Simulation summary

We ran r²SCAN on Co₂Ni (Cmcm, orthorhombic) (remark: metallic, and in good metals electrons carry most of the heat) and found that its electronic contribution to the thermal conductivity (WF law, PBEsol, 300 K) is 290 W/(m·K), its ratio of bulk modulus to shear modulus is 2.18, its compressional wave velocity is 6.29 km s⁻¹, its transverse elastic wave velocity v_t is 3.36 km s⁻¹, its v_m is 3.75 km s⁻¹, its T_Debye is 508 K and its minimum phonon thermal conductivity is 1.5 W/(m·K). We ran r2SCAN+rVV10 shifted to the HSE06 gap on Cs₂Sr₂SbP (P4mm, tetragonal) and found that its n_o(589 nm) is 2.90 and its RI at 589 nm (along c) is 2.93. When lanthanum chromium triantimonide (Pbcm, orthorhombic) is calculated with r2SCAN+rVV10, the C11 is 118 GPa, the C12 is 35.9 GPa, the C13 is 41.5 GPa, the C22 is 117 GPa, the C23 is 53.7 GPa and the C33 is 104 GPa. We ran r²SCAN on Y2RhPt3Si4 (P-4m2) and found that its B_0 is 172 GPa. We ran r²SCAN on SmTbO₂Se (P3m1, trigonal) and found that its closest Tb–O contact distance is 2.28 Å, its closest Sm–O contact distance is 2.33 Å and its closest Tb–Se contact distance is 2.99 Å. We ran r²SCAN on Nb₃Ru₄Cu (I4/mmm, tetragonal) and found that its Im ε_inter at ħω = 0.5 eV is 40, its Im ε_inter at ħω = 0.75 eV is 40, its Im ε_inter at ħω = 1 eV is 37, its Im ε_inter at ħω = 1.25 eV is 37, its Im ε_inter at ħω = 1.5 eV is 41 and its Im ε_inter at ħω = 2 eV is 41. We ran r²SCAN on PdCuAl₂ (Fm-3m, cubic) and found that its C_abs/V of a small sphere in water (400–700 nm) is 15 μm²/μm³ and its C_abs/V of a small sphere in water (700–1350 nm) is 8.5 μm²/μm³. We ran r²SCAN on Mg2Ge (P4/nmm) and found that its closest Mg–Ge contact distance is 2.68 Å. When Y2Pd3CuSn4 (P-4m2) is calculated with r²SCAN, the CIELAB lightness L* is 75, the a* is 1, the color parameter b* is 5 and the CIELAB chroma is 5. When Tl₂OsI₂Br₄ (C2/m, monoclinic) is calculated with r2SCAN+rVV10 shifted to the HSE06 gap, the calculated optical absorption onset relative to E_g is 0.33 eV, the photon energy at which the direct absorption coefficient reaches 10 μm⁻¹ is 1.67 eV, the α_dir(589 nm) is 13 per μm and the theoretical maximum power conversion efficiency of a 0.5 μm thick solar cell from direct absorption is 19.4 %. We ran r²SCAN on CsLuMo₂O₈ (P-3m1, trigonal) and found that its number of 5p electrons per cesium atom in filled states is 6.0, its centroid of the occupied Cs 5p PDOS (E_VBM = 0) is -5.39 eV, its number of 5d electrons per lutetium atom in filled states is 1.1, its centroid of the occupied Lu 5d PDOS (E_VBM = 0) is -2.42 eV, its number of 4f electrons per lutetium atom in filled states is 14 and its centroid of the occupied Lu 4f PDOS (E_VBM = 0) is -1.03 eV. We ran r²SCAN on Mg₂FeCuGa₄ (Amm2, orthorhombic) and found that its formation enthalpy is -0.10 eV/atom. When ScNpMoO₆ (P4₂nm, tetragonal) is calculated with r²SCAN, the VB effective density of states at 300 K is 1.3e+21 per cm³, the E(VB) − E(VB−1) in the spin channel of the valence-band maximum is 0.00 eV and the energy separation between the spin-up and spin-down valence-band maxima is 1.91 eV. We ran r²SCAN on MgPd₄Zn₂Ge (P4/mmm, tetragonal) and found that its average volume of magnesium atoms by Bader partitioning is 5.3 Å³, its average volume of palladium atoms by Bader partitioning is 18.4 Å³, its average volume of zinc atoms by Bader partitioning is 12.0 Å³ and its average volume of germanium atoms by Bader partitioning is 13.7 Å³. When Sr₂Pd₅In₃ (Ibam, orthorhombic) is calculated with r²SCAN, the worst-axis ρ_0λ is 29.7 ×10⁻¹⁶ Ω m². We ran r²SCAN on TiTa₂Ir₉ (P4/mmm, tetragonal) and found that its C11 is 545 GPa, its C12 is 238 GPa, its C13 is 237 GPa, its C33 is 543 GPa, its C44 is 268 GPa and its C66 is 270 GPa.